trigonal LiBiH6 in P312 / PET-MAD-S 1.6 (machine-learned potential) / cell volume per atom: 11 Å^3/atom
orthorhombic AlBN2 in Pmc21, under biaxial strain of -3.6% in the (100) plane / PBEsol / cell volume per atom: 8 Å^3/atom